Calculated properties

## amorphous InGaZnO4 (a-InGaZnO4), O atom (bonded to 1 In, 1 Ga and 1 Zn at 1.85 to 2.07 Å), defect-free quenched configuration #4
LAK on r²SCAN geometries results
remark: such values missed their lab check; a learned potential made the glass
¹⁷O quadrupolar coupling constant C_Q: -3.75 MHz